Computed values

| compound | space group | case | functional | nearest-neighbour Au–Se distance, charge state +1 [Å] | off-center displacement of Au (charge state +1) [Å] | nearest-neighbour Au–Se distance, charge state 0 [Å] | off-center displacement of Au (charge state 0) [Å] | nearest-neighbour Au–Se distance, charge state -1 [Å] | off-center displacement of Au (charge state -1) [Å] |
|---|---|---|---|---|---|---|---|---|---|
| cubic MgZn7Se8 | F-43m, No. 216 | point defect Au_Mg, ordered phase of the alloy | DFT (r2SCAN) | 2.54 | 0.11 | 2.55 | 0.07 | 2.54 | 0.09 |